Q: What does r²SCAN give for the 8 non-hydroxyl O atoms (those within 4 Å of the defect) at interstitial H (charge -1; as a hydroxyl; nearest metals Zn at 2.6 Å, In at 2.6 Å, In at 2.7 Å, In at 2.8 Å and In at 2.8 Å) in a-In-Zn-O (cation ratio In:Zn = 5:1) (remark: not checked against measurements; a learned potential made the glass; it may ionize in a larger cell; metals trap two of the electrons, and in HSE06 such forms are almost never as stable as charge +1; includes a lasting rearrangement of the glass; without the cell's charged background, about 0.2 eV higher per unit of positive charge)?
A: The average initial-state O 1s BE shift vs. the same atoms in the defect-free cell is -0.13 eV.

Q: What does r²SCAN give for the 14 O atoms (those within 4 Å of the defect) at an O vacancy (charge +2; the missing O was bonded to 1 Ga and 2 Zn; nearest metals Ga at 2.2 Å, Zn at 2.4 Å, Zn at 2.6 Å, Ga at 3.2 Å and Ga at 3.5 Å) in amorphous In-Ga-Zn oxide (In:Ga:Zn = 1:4:1) (remark: not checked against measurements; a learned potential made the glass; includes a lasting rearrangement of the glass; without the cell's charged background, about 0.2 eV higher per unit of positive charge)?
A: The average initial-state O 1s BE shift vs. the same atoms in the defect-free cell is 0.25 eV.